Fe3Co4Ge2 (space group P-3m1) was studied in DFT-r2SCAN, where its compression modulus equals 180 GPa.